Calculated properties

- monoclinic Rb2TcBr2I4 in C2/m, No. 12, (001) surface plane, 12.6-Å-thick slab: DFT-PBEsol electronic DOS in a window of about ±0.2 eV centered on the Fermi energy 1.212 states/eV per atom
- tetragonal FePd2Au in P4/mmm, No. 123, (110) surface plane, 5.9-Å-thick slab: hybrid DFT (HSE06) electronic DOS in a window of about ±0.2 eV centered on the Fermi energy 0.233 states/eV per atom, spin polarization near the Fermi level -8.36 %
- rhombohedral CaPdAgZn in R3m, No. 160, (11-20) surface plane, 6.6-Å-thick slab: r2SCAN+SOC electronic DOS in a window of about ±0.2 eV centered on the Fermi energy 0.378 states/eV per atom
- MgY2Se3, (001)-oriented slab, roughly 9 angstroms thick, using the ordered phase's crystallographic axes: hybrid DFT (HSE06) electronic DOS in a window of about ±0.2 eV centered on the Fermi energy 0.482 states/eV per atom
- tetragonal TaPd5Al4 in P4/mmm, No. 123, (110) surface plane, 6.3-Å-thick slab: DFT-PBEsol electronic DOS in a window of about ±0.2 eV centered on the Fermi energy 0.409 states/eV per atom
- rhombohedral Mg3Ni2In2 in R-3m, No. 166: BEEF-vdW electronic DOS in a window of about ±0.2 eV centered on the Fermi energy 0.327 states/eV per atom
- trigonal ordered SrNi2Ge0.5Si0.5 in P-3m1, No. 164, (10-10) surface plane, 10.5-Å-thick slab: WC (remark: doubtful) electronic DOS in a window of about ±0.2 eV centered on the Fermi energy 0.677 states/eV per atom
- tetragonal NbRu5Al4 in P4/mmm, No. 123: SG4 electronic DOS in a window of about ±0.2 eV centered on the Fermi energy 0.611 states/eV per atom
- Pd6Cu5Ge in Cmmm, (010) surface, 6.3 Å film: DFT-PBEsol (remark: doubtful) electronic DOS in a window of about ±0.2 eV centered on the Fermi energy 0.397 states/eV per atom
- HfTiAuCu in P4mm, (110) surface, 9.3 Å film: DFT (r2SCAN) electronic DOS in a window of about ±0.2 eV centered on the Fermi energy 0.638 states/eV per atom
- monoclinic PdTa2Te6 in C2/m, No. 12, ultrathin sheet, 2-layer: rVV10 electronic DOS in a window of about ±0.2 eV centered on the Fermi energy 0.288 states/eV per atom
- Pt6Ni5P in Immm, (001) surface, 5.7 Å film: r2SCAN+rVV10 electronic DOS in a window of about ±0.2 eV centered on the Fermi energy 0.978 states/eV per atom, spin polarization near the Fermi level -57.54 %, maximum local spin moment 1.149 μB
- orthorhombic RuRhPtAl3 in Amm2, No. 38, (010) surface plane, 6.2-Å-thick slab: HSEsol electronic DOS in a window of about ±0.2 eV centered on the Fermi energy 0.276 states/eV per atom
- tetragonal FePt2Au in P4/mmm, No. 123, (110) surface plane, 7.8-Å-thick slab: v2-sregTM electronic DOS in a window of about ±0.2 eV centered on the Fermi energy 0.737 states/eV per atom, spin polarization near the Fermi level -35.21 %, maximum local spin moment 3.193 μB
- orthorhombic ordered Ta0.5Nb0.5Mo in Cmm2, No. 35, (010) surface plane, 11.4-Å-thick slab: DFT-PBEsol electronic DOS in a window of about ±0.2 eV centered on the Fermi energy 0.800 states/eV per atom
- tetragonal NiCu2Al3 in P4/mmm, No. 123, (101) surface plane, 11.2-Å-thick slab: HSE03 electronic DOS in a window of about ±0.2 eV centered on the Fermi energy 0.277 states/eV per atom
- Zr2ZnC, (001)-oriented slab, roughly 9 angstroms thick, using the ordered phase's crystallographic axes: SG4 electronic DOS in a window of about ±0.2 eV centered on the Fermi energy 0.657 states/eV per atom
- AuAsTe4 in C2/m, (010) surface, 4.2 Å film: r2SCAN+SOC (remark: doubtful) electronic DOS in a window of about ±0.2 eV centered on the Fermi energy 0.576 states/eV per atom
- monoclinic V3Co7 in C2/m, No. 12: PBEsol+SOC electronic DOS in a window of about ±0.2 eV centered on the Fermi energy 0.980 states/eV per atom
- YCo4Sn6 in I-42m, (100) surface, 9.9 Å film: hybrid DFT (HSE06) electronic DOS in a window of about ±0.2 eV centered on the Fermi energy 0.246 states/eV per atom, spin polarization near the Fermi level 31.64 %, maximum local spin moment 1.868 μB
- hexagonal Nb2V3Fe in P6_3/mmc, No. 194, (10-10) surface plane, 12.9-Å-thick slab: DFT-PBEsol electronic DOS in a window of about ±0.2 eV centered on the Fermi energy 1.268 states/eV per atom
- rhombohedral AgCu in R-3m, No. 166: hybrid DFT (HSE06) electronic DOS in a window of about ±0.2 eV centered on the Fermi energy 0.228 states/eV per atom, Fermi velocity averaged over the Fermi surface 15.38 10⁵ m/s
- tetragonal WRu3 in I4/mmm, No. 139: r2SCAN+SOC electronic DOS in a window of about ±0.2 eV centered on the Fermi energy 0.811 states/eV per atom, Fermi velocity averaged over the Fermi surface 4.984 10⁵ m/s
- hexagonal YPt2Al in P6_3/mmc, No. 194, (10-10) surface plane, 7.5-Å-thick slab: DFT-PBEsol (remark: doubtful) electronic DOS in a window of about ±0.2 eV centered on the Fermi energy 0.498 states/eV per atom